Simulation summary

A neutral Ge-on-Si antisite defect (Ge_Si) (site 2 of 2) in SnSiGe₂ [Pmc2₁, No. 26] (32-atom cell, from the pure elements) was studied in DFT (PBEsol), where its formation energy equals -0.1 eV. Within hybrid DFT (HSE06), the neutral P vacancy (V_P) (site 1 of 2) in Sr₄P₂ClBr [P2/m, No. 10] (32-atom cell) (remark: doubtful) is found to have a net spin moment of the cell of 0.500 μB and a largest spin moment on one atom of 0.010 μB. A (110) slab of manganese mononitride [I4/m, No. 87] (15.8 Å film) was studied in DFT (r2SCAN), where its work function equals 5.4 eV. Within r2SCAN+rVV10, substitutional Cu on the Rh site (Cu_Rh) in A15 Cr₃Rh (1 in 8) is found to have a substitution energy of 0.5 eV. The neutral Au vacancy (V_Au) (site 1 of 2) in MgAu₆Ag [P-6m2, No. 187] (24-atom cell, from the pure elements) was studied in hybrid DFT (HSE06) (remark: doubtful: it includes the strain energy of another functional's geometry), where its formation energy equals 0.7 eV. Within DFT (PBEsol), a (100) slab of InGa₃AlP₅ [Imm2, No. 44] (7.8 Å film) is found to have an electron affinity of 4.3 eV. Substitutional Ni on the Pt site (Ni_Pt) in SrPt₂Cd₄ [P4₂/mnm, No. 136] (1 in 8) was studied in DFT (r2SCAN) (remark: doubtful: the k-mesh, or the interpolation on it, may be too coarse), where its lattice constant a equals 8.308 Å and its lattice constant c equals 4.418 Å. A neutral P vacancy (6-fold site) in ScNi6P4 [P-6m2] (33-atom cell, from the pure elements) was studied in optB88-vdW (remark: doubtful: it includes the strain energy of another functional's geometry), where its formation energy equals 1.3 eV. Sn₂BO₃Br [P321, No. 150] was studied in hybrid DFT (HSE06), where its lattice constant a equals 4.877 Å, its lattice constant c equals 6.704 Å, its density equals 4.523 g/cm³, its mean distance to the nearest neighbour equals 1.906 Å and its mean distance from Br to its 14 nearest neighbours equals 3.507 Å. Substitutional Cu on the Fe site (Cu_Fe) in FeB₂O₄ [C2/c, No. 15] (1 in 4) was studied in r2SCAN0 (remark: not the ground state), where its calculated gap between filled and empty levels equals 1.748 eV, its net spin moment of the cell equals 13 μB and its largest spin moment on one atom equals 3.653 μB. Within optPBE-vdW, Mg substituting for Ni in ilmenite NiTiO3 [R-3] (1 in 8) (remark: not the ground state; doubtful: it includes the strain energy of another functional's geometry) is found to have a substitution energy of -4.6 eV. Within DFT (r2SCAN), Ru₂CoNi₂Al₅ [P4/mmm, No. 123] is found to have a net magnetic moment of 0.1 μB/atom. Ni₂Ge₃O₈ [C2/m, No. 12] was studied in DFT (PBEsol) (remark: doubtful), where its hole mass (harmonic mean over directions) equals 2.003 m_e. Within HSEsol, Nb2TiSnS4Se4 [C2/m] is found to have a density of states within about 0.4 eV of the Fermi level of 0.294 states/eV per atom. Within hybrid DFT (HSE06), Li substituting for Cu (site 3 of 4) in Mg3Cu8Zn [Cm] (1 in 24) is found to have a density of states within about 0.4 eV of the Fermi level of 0.294 states/eV per atom. A (100)-cut slab of TiFePt₂ (about 8 Å thick ({110} on the underlying tetragonal axes)) was studied in DFT (r2SCAN) (remark: doubtful), where its net magnetic moment equals 0.6 μB/atom. Ga substituting for Si in Cu2MnSiS4 [I-42m] (1 in 5) was studied in vdW-DF2, where its net spin moment of the cell equals 24 μB and its largest spin moment on one atom equals 4.142 μB. A neutral Mo-on-Ta antisite defect (Mo_Ta) in Zr₂Ta₂MoC₅ [C2/m, No. 12] (30-atom cell) was studied in DFT (PBEsol), where its density of states within about 0.4 eV of the Fermi level equals 0.301 states/eV per atom. Within BEEF-vdW, a (11-20) slab of Pb₂SnS₂Se [P-3m1, No. 164] (8.4 Å film) is found to have an electron affinity of 3.6 eV. Within HISS, Ti₅WCo₄ [P4/mmm, No. 123] is found to have a density of states within about 0.2 eV of the Fermi level of 0.603 states/eV per atom. Within SevenNet-0 (machine-learned potential), a neutral S vacancy (site 2 of 4) in a sheet of ScPS4 (36-atom cell, from the pure elements) is found to have a formation energy of 0.9 eV. Within r2SCAN+SOC, a (001) slab of V₁₁Pt [Immm, No. 71] (12.4 Å film) (remark: doubtful: it includes the strain energy of another functional's geometry) is found to have a surface energy of 3.1 J/m2. Cd₅HgS₃Se₃ [Cm, No. 8] was studied in PET-OMAD-S (machine-learned potential), where its elastic Debye temperature equals 182.4 K. Within HSE06+D3(BJ), substitutional As on the Te site (As_Te) (next to 3 Ta) in TaW₃Se₆Te₂ [P3m1, No. 156] (1 in 6) is found to have a density of states within about 0.4 eV of the Fermi level of 0.203 states/eV per atom.